First-principles data

formula  system  functional  remark  isotropic ²⁷Al HFCC [MHz]  axial part b of the aluminum-27 hyperfine interaction (A∥ = A_iso + 2b) [MHz]
corundum (alumina)  cobalt in an interstitial position (Co_{i}), charge +1, spin 1, about S6 symmetry, nucleus: Al with 6 O at 1.83 to 2.03 Å, 2.81 Å from the atom with the most spin, mean of 6 alike  HSE06  the isotropic part lacks core polarization  -0.70  0.85
wurtzite aluminum nitride  zirconium–vacancy complex (Zr_{Al}–Va_{Al}), charge 0, spin 1, about Cs symmetry, nucleus: Al with 4 N at 1.87 to 1.89 Å, 1.89 Å from the atom with the most spin, mean of 2 alike  HSE06  the isotropic part lacks core polarization  -12.9  0.65